First-principles data

Compound & System & Method & Remark & Result \\
\hline
dissociation of adsorbed CH3CH2CHC into adsorbed CH3CHCHC and H on Ru(10-11) & - & harmonic transition-state theory on r2SCAN+rVV10//rev-vdW-DF2 & the same calculation in rev-vdW-DF2 missed its lab check on barriers & log10 k_fwd (s⁻¹) at 200 °C 12.2; log10 k_fwd (s⁻¹) at 300 °C 12.3; log10 k_fwd (s⁻¹) at 400 °C 12.4; log10 of the reverse rate constant in s⁻¹ at 300 °C, per site at unit coverages 6.2 \\
dissociation of adsorbed BH2F into adsorbed BH2 and F on Mo(321) & - & harmonic transition-state theory on optB88-vdW//rev-vdW-DF2 & the same calculation in rev-vdW-DF2 missed its lab check on barriers & log10 k_fwd (s⁻¹) at 200 °C 10.4; log10 k_fwd (s⁻¹) at 300 °C 10.8; log10 k_fwd (s⁻¹) at 400 °C 11.1; log10 of the reverse rate constant in s⁻¹ at 300 °C, per site at unit coverages 0.0; log10 γ at 300 °C, γ = reaction probability per gas-surface collision 0.0 \\
fragmentation of surface-bound MoO(NH2)Cl2 into surface-bound MoOCl2 and NH2 on the (001) face of beta-Mo2N terminated by molybdenum and nitrogen & - & harmonic transition-state theory on optB88-vdW//rev-vdW-DF2 & the same calculation in rev-vdW-DF2 missed its lab check on barriers & log10 k_fwd (s⁻¹) at 200 °C 0.5; log10 k_fwd (s⁻¹) at 300 °C 2.8; log10 k_fwd (s⁻¹) at 400 °C 4.3; log10 of the reverse rate constant in s⁻¹ at 300 °C, per site at unit coverages 9.1 \\
the reaction CH3CH2C(O)CHCCC* → CH3CHC(O)CHCCC* + H* on Ir(211) & - & harmonic transition-state theory on rev-vdW-DF2 & this method missed its lab check on barriers & log10 k_fwd (s⁻¹) at 200 °C 6.6; log10 k_fwd (s⁻¹) at 300 °C 7.6; log10 k_fwd (s⁻¹) at 400 °C 8.3; log10 of the reverse rate constant in s⁻¹ at 300 °C, per site at unit coverages 2.7 \\
surface reaction CH3CH(CH3)OH_ads → CH3CH(CH2)OH_ads + H_ads on Rh(111) with 9.9 × 10¹⁴ cm⁻² of preadsorbed CO & surface cell area 1.01 nm² & harmonic transition-state theory on RPBE//rev-vdW-DF2 & may be too fast, as any rise to the separated fragments isn't counted; the reactant is unbound in this method, so this means little & log10 k_fwd (s⁻¹) at 200 °C -1.2; log10 k_fwd (s⁻¹) at 300 °C 1.2; log10 k_fwd (s⁻¹) at 400 °C 2.9 \\
the reaction cyclo[CH2CH2CH2CH2CH2CH2]* → cyclo[CH2CH2CH2CH2CH2CH]* + H* on Si-terminated tetragonal MoSi2(112) & - & harmonic transition-state theory on optB88-vdW//rev-vdW-DF2 & the same calculation in rev-vdW-DF2 missed its lab check on barriers & log10 k_fwd (s⁻¹) at 200 °C -2.0; log10 k_fwd (s⁻¹) at 300 °C 0.5; log10 k_fwd (s⁻¹) at 400 °C 2.2; log10 of the reverse rate constant in s⁻¹ at 300 °C, per site at unit coverages -5.8; log10 γ at 300 °C, γ = reaction probability per gas-surface collision -10.2 \\
the reaction CoH* + H* → Co* + H2* on Si-terminated CoSi2(111) & - & harmonic transition-state theory on r2SCAN+rVV10//rev-vdW-DF2 & the same calculation in rev-vdW-DF2 missed its lab check on barriers; probably too high; only an estimate, as no saddle converged & log10 of the forward rate constant in site⁻¹ s⁻¹ at 200 °C and unit coverages 9.2; log10 of the forward rate constant in site⁻¹ s⁻¹ at 300 °C and unit coverages 10.4; log10 of the forward rate constant in site⁻¹ s⁻¹ at 400 °C and unit coverages 11.3; log10 of the reverse rate constant in s⁻¹ at 300 °C, per site at unit coverages 12.3 \\